the aqueous cleavage of the Si-As bond of SiF3-AsH2 (a cluster model of arsenic-doped silicon) by HF, 3 further explicit waters, etchant at 1 mol/L, an alternative to the lowest path found, associative path; DLPNO-CCSD(T)/CBS//B3LYP-D4 plus ωB97M-V/SMD solvation (remark: this method missed its lab check; a structure keeps a stray imaginary mode); activation free energy at 25 °C (largest rise from the reactants or any earlier minimum): 58.3 kJ mol⁻¹
hydroxylated α-Al₂O₃(0001) slab bearing 15.3 bridging OH per square nanometer of surface, band of the antisymmetric Ru-C stretch of C bonded to O and Ru (mixed with the skeletal bend at Ru bonded to six C and O; one mode per cell) at the reacting site after the step Ru(chd)(CO)3 → Ru(chd)(CO)2* + CO (chd = 1,3-cyclohexadiene), 1.4 nm² cell; r²SCAN+rVV10 (remark: the product may have lower forms); mean internuclear distance r of the bonds taking part in the stretch: 1.874 Å; Cartesian harmonic force constant k coupling the two atoms along their bond: 11.4 eV/Å²; portion of the band attributable to the stated motion: 57 %
rutile (titania), F_O defect, net spin 0 μB at charge +1 and 1 μB at charge 0; HISS (remark: depends on the cell's size; such values missed their lab check); structural relaxation energy of the q = +1 state from the atomic positions of the q = 0 state: 1.24 eV; Huang–Rhys factor in charge state +1, starting from the geometry of charge state 0: 22; effective vibrational energy ħΩ of the charge +1 state along the +1/0 configuration coordinate: 51 meV; effective vibrational energy ħΩ of the charge 0 state along the +1/0 configuration coordinate: 48 meV
amorphous Ni₅₅W₄₅ with one Ni atom replaced by Sn, mean over sites; DFT (r2SCAN) (remark: not checked against measurements; a learned potential made the glass; only 1 site gave a value; sites were chosen for an easy hop of the host's atom); E_bind to an adjacent Ni vacancy (> 0 for attraction): -0.33 eV